SevenNet-l3i5 (machine-learned potential) predicts that orthorhombic Li2ScTe4Y (Imma) has a bulk modulus B of 36 GPa.